SiC [F-43m], [110] tensile deformation with full transverse and shear relaxation
functional: r²SCAN
d(Si–C) of the most stretched bond at tensile strain ε = 27.5%: 2.172 Å
d(Si–C) of the most stretched bond at tensile strain ε = 30%: 2.201 Å
d(Si–C) of the most stretched bond at tensile strain ε = 32.5%: 2.226 Å
d(Si–C) of the most stretched bond at tensile strain ε = 35%: 2.255 Å
d(Si–C) of the most stretched bond at tensile strain ε = 37.5%: 2.286 Å